Computed values

Formula	Case	Functional	Remark	Result
BPSG (Si28B6P4O75 model, Si:B:P = 14:3:2)	reaction Si-O + HF → Si-F + H-O of one molecule with one Si-O bond, for one representative 1.62 Å Si–O bond, attacked Si coordinated by 4 O, leaving O by 2 Si, Si–O–Si angle 143°	r2SCAN+rVV10	the glass is a bond-switching model; the highest of 2 saddles	zero-point energy correction to the transition-state energy relative to the free gas and the empty glass 0.02 eV
glassy Si2N2O	reaction Si-O + HF → Si-F + H-O of one molecule with one Si-O bond, attack at the Si of one SiO1N3 unit, 1.64 Å bond taken as typical, leaving O shared by 2 Si with a bridging angle of 122°	r2SCAN+rVV10	a learned potential made the glass; other bonds change too; the highest of 2 saddles; the attacked bond doesn't fully break; a higher saddle may lie on the way	zero-point energy correction to the transition-state energy relative to the free gas and the empty glass 0.08 eV
Si27C18O45H54 model of porous organosilicate glass (SiCOH) with two methyls for every three silicon atoms	reaction Si-O + HF → Si-F + H-O of one molecule with one Si-O bond, attack at the Si of one SiO3C1 unit, 1.62 Å bond taken as typical, leaving O shared by 2 Si with a bridging angle of 139°	r2SCAN+rVV10	the glass is a bond-switching model; the highest of 2 saddles; rough, as the saddle's unstable mode wasn't resolved	zero-point energy correction to the transition-state energy relative to the free gas and the empty glass 0.04 eV
hydroxylated monoclinic HfO2(-111) with 2.3 terminal and 2.3 bridging OH/nm²	reaction Mo(CO)6 → Mo(CO)5* + CO (neutral ligand's displacement), slab model with a 1.31 nm² lateral cell	r2SCAN+rVV10	-	ZPE(TS) − ZPE(separated reactants) -0.01 eV; zero-point energy correction to the reaction energy from the separated reactants to the separated products -0.05 eV
hydrogenated amorphous SiC with 42 atomic percent hydrogen (simulated as Si40C44H60)	reaction Si-Si + HF → Si-F + H-Si of one molecule with one Si-Si bond, for a typical Si–Si bond of 2.48 Å, with 3 C and 1 Si neighbors on the attacked atom and 3 C and 1 Si on the leaving atom, whose other bonds make angles of 99°, 107° and 110° with this bond	r2SCAN+rVV10	the glass is a bond-switching model; other bonds change too; the highest of 2 saddles	zero-point energy correction to the transition-state energy relative to the free gas and the empty glass -0.02 eV
amorphous SiO_x (x = 1.75) in a supercell of composition Si40O70	reaction Si-O + HF → Si-F + H-O of one molecule with one Si-O bond, for one representative 1.62 Å Si–O bond, attacked Si coordinated by 4 O, leaving O by 2 Si, Si–O–Si angle 125°	r2SCAN+rVV10	the glass is a bond-switching model; the attacked bond doesn't fully break	zero-point energy correction to the transition-state energy relative to the free gas and the empty glass 0.00 eV; zero-point energy correction to the reaction energy (relative to the free gas and the empty glass) 0.11 eV
glassy As2Se3	reaction As-As + H2O → As-OH + H-As of one molecule with one As-As bond, at one 2.57 Å bond picked as typical, with the attacked As bonded to 2 Se and 1 As, and the leaving As to 2 Se and 1 As at angles of 96° and 97° to the bond	r2SCAN+rVV10	a learned potential made the glass; the highest of 2 saddles; a higher saddle may lie on the way	zero-point energy correction to the transition-state energy relative to the free gas and the empty glass -0.04 eV
Si(100)(2×1)-H, one H atop each dimer atom	etch step (*Si)SiCl3 + Cl(g) → *Si• + SiCl4(g) (Cl• breaking the last Si-Si back bond; once the site has reacted with 2 HCl), periodic surface cell, 1.18 nm² in area	r2SCAN+rVV10	its electronic state is in doubt; the saddle covers only a later part of the step; without the halogen atom's spin-orbit coupling	ΔZPE of the transition state relative to the separated reactants 0.00 eV
glassy SiO2	reaction Si-O + H2 → Si-H + H-O of one molecule with one Si-O bond, for one representative 1.62 Å Si–O bond, attacked Si coordinated by 4 O, leaving O by 2 Si, Si–O–Si angle 139°	r2SCAN+rVV10	a learned potential made the glass; the highest of 2 saddles	zero-point energy correction to the transition-state energy relative to the free gas and the empty glass 0.14 eV
glassy GeO2	reaction Ge-O + HF → Ge-F + H-O of one molecule with one Ge-O bond, at one 1.76 Å bond picked as typical, with the attacked Ge bonded to O at 1.74, O at 1.76, O at 1.76 and O at 1.77 Å, and the leaving O to 2 Ge at an angle of 126° to the bond	r2SCAN+rVV10	a learned potential made the glass; the attacked bond doesn't fully break	zero-point energy correction to the transition-state energy relative to the free gas and the empty glass 0.00 eV; zero-point energy correction to the reaction energy (relative to the free gas and the empty glass) 0.11 eV
amorphous SiCN:H dielectric whose H atomic fraction is 39% (represented by Si36N22C28H54)	reaction Si-H + NH3 → Si-NH2 + H2 of one molecule with one Si-H bond, at one 1.5 Å Si–H bond selected for a low transition-state energy, attacked Si coordinated by 2 H, 1 N and 1 C, leaving H by 1 Si	r2SCAN+rVV10	the glass is a bond-switching model; the highest of 2 saddles	zero-point energy correction to the transition-state energy relative to the free gas and the empty glass 0.05 eV
amorphous SiO_x (x = 1.5) in a supercell of composition Si44O66	reaction Si-Si + HF → Si-F + H-Si of one molecule with one Si-Si bond, one scissile bond of 2.33 Å chosen for a low-energy transition state, 2 O and 2 Si around the attacked Si, 2 O and 2 Si around the leaving Si at 101°, 111° and 122° to the scissile bond	r2SCAN+rVV10	the glass is a bond-switching model; the highest of 2 saddles	zero-point energy correction to the transition-state energy relative to the free gas and the empty glass -0.07 eV
amorphous TiO2	reaction Ti-O + NH3 → Ti-NH2 + H-O of one molecule with one Ti-O bond, at one 1.78 Å bond picked for a low transition state, with the attacked Ti bonded to 5 O, and the leaving O to 2 Ti at an angle of 131° to the bond	r2SCAN+rVV10	a learned potential made the glass; other bonds change too; the attacked bond doesn't fully break	zero-point energy correction to the transition-state energy relative to the free gas and the empty glass 0.00 eV; zero-point energy correction to the reaction energy (relative to the free gas and the empty glass) 0.10 eV
4H-SiC(0001) that is otherwise covered with H	reaction B(CH3)3(g) → B(CH3)2* + CH3* (dissociative adsorption) at two neighbouring top atoms (bare Si and bare Si), slab model with a 0.98 nm² lateral cell	r2SCAN+rVV10	its electronic state is in doubt	ZPE(TS) − ZPE(separated reactants) -0.07 eV; change in the pre-reaction adsorption energy on including ZPE -0.03 eV; change in zero-point energy from the separated reactants to the product 0.02 eV
bare β-Ga2O3(010)	ligand transfer O* + NbF5 → O-NbF4* + F*, which hands F to a top Ga atom (originally bonded to 3 O), 1.37 nm² cell	r2SCAN+rVV10	the saddle may be that of another motion; the surface is metastable, as it has a lower form	ΔZPE of the transition state relative to the separated reactants 0.05 eV
H-free amorphous silicon oxycarbide with 9 at.% C (Si42C10O64 model)	reaction Si-O + HF → Si-F + H-O of one molecule with one Si-O bond, for one representative 1.61 Å Si–O bond, attacked Si coordinated by 4 O, leaving O by 2 Si, Si–O–Si angle 122°	r2SCAN+rVV10	the glass is a bond-switching model; the attacked bond doesn't fully break	zero-point energy correction to the transition-state energy relative to the free gas and the empty glass -0.01 eV; zero-point energy correction to the reaction energy (relative to the free gas and the empty glass) 0.11 eV
amorphous SiBCN with 8 at.% H (Si28B24N54C8H10 model)	reaction B-N + HF → B-F + H-N of one molecule with one B-N bond, for a representative 1.46 Å bond between the B under attack (bound to 3 N) and the leaving-group N (bound to 1 B and 2 Si, at 81° and 83° to the bond)	r2SCAN+rVV10	the glass is a bond-switching model; this glass's gap and easiest reactions may be those of defects; the highest of 2 saddles; a higher saddle may lie on the way	zero-point energy correction to the transition-state energy relative to the free gas and the empty glass 0.02 eV
Si-rich a-SiN:H with 13 at.% H (Si52N56H16 model)	reaction Si-N + H2O → Si-OH + H-N of one molecule with one Si-N bond, one typical 1.75 Å Si–N bond, bonded neighbours: 1 H and 3 N for the target Si, 3 Si for the outgoing N, whose back-bonds lie at 108° and 125° to the bond	r2SCAN+rVV10	the glass is a bond-switching model; the attacked bond doesn't fully break	zero-point energy correction to the transition-state energy relative to the free gas and the empty glass -0.01 eV; zero-point energy correction to the reaction energy (relative to the free gas and the empty glass) 0.13 eV
glassy Hf2Si2O5N2	reaction Si-N + NH3 → Si-NH2 + H-N of one molecule with one Si-N bond, one typical 1.69 Å Si–N bond, bonded neighbours: 2 O and 2 N for the target Si, 3 Si for the outgoing N, whose back-bonds lie at 120° and 151° to the bond	r2SCAN+rVV10	a learned potential made the glass; other bonds change too; the attacked bond doesn't fully break	zero-point energy correction to the transition-state energy relative to the free gas and the empty glass 0.03 eV; zero-point energy correction to the reaction energy (relative to the free gas and the empty glass) 0.19 eV
glassy Al2O3	reaction Al-O + H2S → Al-SH + H-O of one molecule with one Al-O bond, single reaction site picked for a low TS: breaking bond 1.77 Å, first shell of attacked Al 4 O, first shell of leaving O 3 Al, angles to the bond at leaving atom 91° and 138°	r2SCAN+rVV10	a learned potential made the glass; other bonds change too; the attacked bond doesn't fully break	zero-point energy correction to the transition-state energy relative to the free gas and the empty glass 0.03 eV; zero-point energy correction to the reaction energy (relative to the free gas and the empty glass) 0.17 eV
phosphosilicate glass with one P to eight Si (modelled as Si32P4O74)	reaction P-O + NH3 → P-NH2 + H-O of one molecule with one P-O bond, at one 1.58 Å bond picked for a low product, with the attacked P bonded to 4 O, and the leaving O to 1 P and 1 Si at an angle of 147° to the bond	r2SCAN+rVV10	the glass is a bond-switching model; the highest of 2 saddles; the H passes by way of another atom; a higher saddle may lie on the way	zero-point energy correction to the transition-state energy relative to the free gas and the empty glass 0.01 eV
Cu2O(100) with a bridging OH density of 5.6 nm⁻², as a model of the native oxide on Cu	reaction C3H9OSi* + H2 → C3H10OSi + H* at a full inhibitor layer of (dimethylamino)trimethylsilane (bound by SiMe3(NMe2) + H* → SiC3H9* + C2H7N; 2.8 per nm²), 1.43 nm² of surface per supercell	r2SCAN+rVV10	-	ΔZPE‡ relative to the separated reactants 0.10 eV
hydrogenated amorphous silicon, with 10% H (modelled as H12Si108)	reaction Si-Si + HF → Si-F + H-Si of one molecule with one Si-Si bond, at one 2.37 Å bond picked as typical, with the attacked Si bonded to 4 Si, and the leaving Si to 4 Si at angles of 90°, 96° and 116° to the bond	r2SCAN+rVV10	a learned potential made the glass; some cells of the glass have a lower form; the highest of 2 saddles	zero-point energy correction to the transition-state energy relative to the free gas and the empty glass -0.10 eV
glassy MgSiO3	reaction Mg-O + H2O → Mg-OH + H-O of one molecule with one Mg-O bond, at one 1.97 Å bond picked for a low transition state and for a low product, with the attacked Mg bonded to 4 O, and the leaving O to 1 Si and 2 Mg at angles of 91° and 141° to the bond	r2SCAN+rVV10	a learned potential made the glass; other bonds change too; rough, as the saddle's unstable mode wasn't resolved; the attacked bond doesn't fully break; a higher saddle may lie on the way	zero-point energy correction to the transition-state energy relative to the free gas and the empty glass 0.06 eV